First-principles data

[DFT-LDA] monoclinic Al6Cu2IrMn3 (P2/m), at 4.5 GPa: density of states within about 0.4 eV of the Fermi level = 0.526 states/eV per atom, spin polarisation near the Fermi level = -33.34 %, largest spin moment on one atom = 1.939 μB
[optB88-vdW] tetragonal MoO8Pb2W (I-4), +3% biaxial strain in the (100) plane, other dimensions held (remark: doubtful): hole mass (harmonic mean over directions) = 1.711 m_e
[DFT (PBE)] Li6TeO6 (R-3), +1.2% biaxial strain in the (0001) plane: strain normal to the (0001) plane = -0.996 %
[WC] cubic Cs2F6Pd (Fm-3m), -1% uniaxial strain along [111]: hole mass (harmonic mean over directions) = 4.068 m_e, energy relative to the unstrained cell = 0.121 meV/atom, uniaxial stress, positive in tension = -0.199 GPa